DFT results

1. CeHf3O8 (P1): DFT (r2SCAN) ε_∞ 5.36, ε_ionic 22.7, real part of the refractive index 2.31, refractive index anisotropy (Δn) 0.053, reflectivity below the band gap 0.157, electronic polarizability volume 20.0 Å³ per formula unit
2. Pb3(PO4)2 (lead(II) phosphate) (C2/c): hybrid DFT (HSE06) ε_∞ 3.63, real part of the refractive index 1.91, refractive index anisotropy (Δn) 0.059, reflectivity below the band gap 0.097, electronic polarizability volume 22.1 Å³ per formula unit [experimental value: refractive index 1.97]
3. CrON (C2/m): hybrid DFT (HSE06) ε_∞ 12.3, real part of the refractive index 3.51, refractive index anisotropy (Δn) 0.517, reflectivity below the band gap 0.310, electronic polarizability volume 4.75 Å³ per formula unit
4. CaMnTeO6 (P312): hybrid DFT (HSE06) ε_∞ 3.98, real part of the refractive index 2.00, refractive index anisotropy (Δn) 0.365, reflectivity below the band gap 0.110, electronic polarizability volume 13.3 Å³ per formula unit
5. MgS (magnesium sulfide) (P6_3mc): hybrid DFT (HSE06) ε_∞ 3.75, real part of the refractive index 1.94, refractive index anisotropy (Δn) 0.007, reflectivity below the band gap 0.102, electronic polarizability volume 5.18 Å³ per formula unit [experimental value: MgS (B1, Fm-3m): refractive index 2.271 (at 589 nm); MgS (rock salt, Fm-3m): electronic permittivity 5.1]
6. GeSi3O8 (P3221): hybrid DFT (HSE06) ε_∞ 2.45, real part of the refractive index 1.56, refractive index anisotropy (Δn) 0.011, reflectivity below the band gap 0.048, electronic polarizability volume 12.0 Å³ per formula unit
7. MgF2 (Pa-3): hybrid DFT (HSE06) ε_∞ 2.01, real part of the refractive index 1.42, refractive index anisotropy (Δn) 0.000, reflectivity below the band gap 0.030, electronic polarizability volume 1.81 Å³ per formula unit [experimental value: MgF2 (P42/mnm): refractive index 1.378 (293 K), size of the birefringence 0.012 (single crystal, at 589.3 nm); MgF2 (rutile, P42/mnm): electronic permittivity 1.9]
8. AlSiP (R3m): DFT (r2SCAN) ε_∞ 9.04, ε_ionic 1.46, real part of the refractive index 3.01, refractive index anisotropy (Δn) 0.053, reflectivity below the band gap 0.251, electronic polarizability volume 10.7 Å³ per formula unit